CaGaTiN$_{3}$ in Cc was studied in DFT-HSE06, where its calculated least direct gap equals 4.15 eV, its calculated band gap with spin-orbit coupling equals 4.04 eV, its density equals 4.11 g/cm³ and its energy above competing phases equals 51 meV/atom. luzonite-type In3GaAs4 in P-43m was studied in r²SCAN+rVV10, where its lattice thermal conductivity in its best direction at 300 K by the Boltzmann equation in r2SCAN equals 18.07 W/(m K) and its rise in the lattice thermal conductivity in r2SCAN with dispersion forces at 300 K with one isotope of each element equals 0.2 %.